Calculated properties

| compound | system | method | bond length from Mo to the ligand's carboxyl O [Å] | bond length from Mo to oxo [Å] |
|---|---|---|---|---|
| aqueous [MoO3(C2H3O2)]⁻ | tetrahedral, singlet, ligand bound by 1 carboxyl O; ligand, in any protonation state: acetate | B3LYP-D4/C-PCM with no outer waters | 1.977 | 1.729 |